First-principles data

Task: estimate the DFT-r2SCAN result for a (100) film of ZnIn8 (about 10 Å thick ({110} on the underlying cubic axes), with Mg for the outermost In).
Answer: vacuum work function 3.72 eV

Q: What does DFT-HSE06 give for a (100)-oriented film of SrInAlTe$_{4}$ (film thickness ~12 Å, plane indexed on the ordered lattice, S replacing the outermost Te atoms)?
A: The conduction band minimum below the vacuum level is 3.86 eV.

Task: estimate the DFT-PBEsol result for YLuSc$_{2}$In$_{2}$O (Cmcm) (remark: doubtful: it relaxed to a cell whose proportions differ from the given one's by over 8%).
Answer: density of electronic states g(E) within roughly 0.4 eV on either side of the Fermi level 0.556 states/eV per atom and excess enthalpy over a mechanical mixture of I4/mmm Y$_{2}$Sc$_{2}$In$_{2}$O and I4/mmm Lu$_{2}$Sc$_{2}$In$_{2}$O 1.362 meV per atom

Task: estimate the DFT-PBEsol result for the (1 1 0) VNbO$_{4}$ surface (C2/m) (thickness t = 3.7 Å).
Answer: magnetic moment per atom 0.33 μ_B/atom

Task: estimate the DFT-PBEsol result for FePt$_{2}$Zn (P4/mmm).
Answer: magnetic moment per atom 0.85 μ_B/atom

Q: What does r2SCAN+rVV10 give for the (11-20) MgPbSe$_{2}$ surface (R3m) (thickness t = 12.0 Å)?
A: The conduction band minimum below the vacuum level is 3.11 eV.

Q: What does DFT-HSE06 give for a neutral Pt-on-Au antisite defect (next to 5 Ag, 7 Au and 1 Pt) in PtAu$_{8}$Ag$_{6}$ (R-3) (30-site supercell)?
A: The density of electronic states g(E) within roughly 0.4 eV on either side of the Fermi level is 0.233 states/eV per atom.

Q: What does DFT-r2SCAN give for a neutral La-on-Ir antisite (site 1 of 3) in La4Ir3Cu (Pmm2) (32-atom cell)?
A: The average outward displacement of the defect's nearest neighbors is 0.197 Å and the maximum host-atom displacement is 0.372 Å.

Q: What does vdW-DF give for substitutional Sb on the Se site (site 2 of 2) in Zn$_{8}$S$_{3}$Se$_{2}$Te$_{3}$ (Pm) (1/4 substitution) (remark: doubtful)?
A: The net spin magnetisation per cell is 0.332 μ_B and the maximum local spin moment is 0.150 μ_B.

Task: estimate the DFT-PBEsol result for a neutral Ga-on-Al antisite defect (next to 3 As and 1 P) in Ga$_{5}$Al$_{3}$P$_{3}$As$_{5}$ (P3m1) (48-site supercell).
Answer: calculated largest gap near E$_{F}$ 0.854 eV and calculated gap between the highest occupied and lowest unoccupied levels 0.854 eV

Q: What does HISS give for the (1 1 0) BaMgH$_{4}$ surface (Cmcm) (thickness t = 11.8 Å)?
A: The conduction band minimum below the vacuum level is 0.75 eV.

Q: What does DFT-r2SCAN give for the (001) surface of KAuI4 (P21/c) (20.3 Å film)?
A: The surface energy is 0.11 J/m2.

Q: What does HSE12 give for the (001) surface of Sc2InN (Cmcm) (9.0 Å film)?
A: The density of electronic states g(E) within roughly 0.2 eV on either side of the Fermi level is 0.304 states/eV per atom.

Task: estimate the HSEsol result for Sc$_{3}$Zr (P4/mmm).
Answer: calculated energy band gap 0.00 eV

Q: What does DFT-HSE06 give for the (1 0 0) La$_{2}$Al$_{2}$Ge surface (Cmcm) (thickness t = 4.1 Å) (remark: doubtful: it includes the strain energy of another functional's geometry)?
A: The surface energy is 1.04 J/m2.

Q: What does rev-vdW-DF2 give for the (1 1 0) ScIrGa$_{2}$ surface (Cmcm) (thickness t = 11.5 Å) (remark: doubtful: it includes the strain energy of another functional's geometry)?
A: The surface energy is 1.88 J/m2.

Task: estimate the OFR2 result for the (0 1 0) RuNi$_{5}$Al$_{6}$ surface (Cmmm) (thickness t = 18.4 Å).
Answer: vacuum work function 4.81 eV

Task: estimate the DFT-r2SCAN result for Zr$_{2}$Sn$_{3}$S$_{5}$Se$_{5}$ (Cm) (remark: doubtful: it includes the strain energy of another functional's geometry).
Answer: ΔE$_{f}$ -0.91 eV/atom

Q: What does DFT-HSE06 give for substitutional In on the Sn site in ScAgSn (P6$_{3}$mc) (1/12 substitution) (remark: doubtful)?
A: The substitution energy E$_{sub}$ is 0.48 eV.

Q: What does DFT-r2SCAN give for the neutral Mg vacancy (site 2 of 3) in SrMg$_{5}$Y$_{4}$ (P4/mmm) (40-site supercell)?
A: The average outward displacement of the defect's nearest neighbors is -0.011 Å and the maximum host-atom displacement is 0.093 Å.

Q: What does DFT (LDA) give for Hf$_{5}$Se$_{7}$Te$_{3}$ (P3m1)?
A: The density of electronic states g(E) within roughly 0.4 eV on either side of the Fermi level is 0.226 states/eV per atom.

Q: What does DD-RSH-CAM give for substitutional Ge on the Te site in B8 magnesium telluride (with 6.25% germanium)?
A: The calculated largest gap near E$_{F}$ is 0.837 eV, the calculated gap between the highest occupied and lowest unoccupied levels is 0.837 eV, the net spin magnetisation per cell is 2 μ_B and the maximum local spin moment is 0.723 μ_B.
Experimentally, undoped MgTe (phase not stated) has a band gap of 3.6 eV.

Task: estimate the DFT-HSE06 result for Cd$_{2}$Hg$_{2}$S$_{3}$Se (Pm).
Answer: calculated energy band gap 0.93 eV

Task: estimate the DFT (LDA) result for the (100) surface of GaAl4PAs4 (Imm2) (8.0 Å film).
Answer: calculated energy band gap 1.23 eV